First-principles data

| Crystal | System | Functional | Remark | log10 of the reactive sticking coefficient at 300 °C, neglecting site blocking by the layer |
|---|---|---|---|---|
| reaction Ru(PhEt)(chd)* → Ru(cyclo[CH2CHCHCHCHCH])(PhEt)* + H* on Ru(10-15) precovered with 11.8 H per nm² | 1.69 nm² cell, PhEt: ethylbenzene, chd: 1,3-cyclohexadiene | harmonic transition-state theory on RPBE//rev-vdW-DF2 | the barrier may be too low, as DFT didn't follow the whole path; any barrier to entering the layer is left out; may be too fast, as any rise to the separated fragments isn't counted | -7.9 |